Calculations on K₂NaMnF₆ (space group No. 139) with r2SCAN+U yield a conduction-band effective mass of 5.00 mₑ.

Calculations on SrZrTe₄ (space group No. 63) with r2SCAN+rVV10 yield a density of states at the Fermi energy including spin-orbit interaction of 0.38 per eV per atom.